First-principles data

At the PET-OMat-S (machine-learned potential) level, MoW₃Si₈ (P2/m) (uniaxially strained by +1.6% along [001]) shows a total energy per atom referenced to zero strain of 4.066 meV atom⁻¹ and a longitudinal stress in uniaxial tension (+) or compression (−) of 5.966 GPa.
At the GGA-PBEsol level, NbZrPbSrO₆ (P4mm) (under 5 GPa pressure) shows a volume per atom of 13 Å3/atom.
At the PBE+D3(BJ) level, Bi₂TeI (R3̄m) ((0001)-plane biaxial strain: -1.5%) shows a (0001) out-of-plane strain of 1.922 %.
At the r²SCAN level, ZnBeSTe (Cm) (+1.6% (001) biaxial strain, out-of-plane dimension fixed) shows a mean nearest-neighbour (NN) spacing of 2.292 Å, a shortest S nearest-neighbour distance of 2.149 Å and a d_max from S to its first coordination shell of 2.400 Å.
At the HSE06@PBE level, ZnCd₂F₆ (Immm) shows a computed direct band gap of 5.211 eV.
According to GGA-PBEsol, Sr2ScTaO6 (P4/mmm) has a volume per atom of 13 Å3/atom.
At the PET-OMat-S (machine-learned potential) level, orthorhombic GeS (Pnma) (remark: doubtful: it includes the strain energy of another functional's geometry) shows a heat of formation of -0.3 eV/atom. In experiments on it, the formation enthalpy is -0.358 eV/atom (298 K).
At the r²SCAN level, Y4AsO4Cl (P2/m) (+1% uniaxial strain along [010]) shows a total energy per atom referenced to zero strain of 0.713 meV atom⁻¹ and a longitudinal stress in uniaxial tension (+) or compression (−) of 1.436 GPa.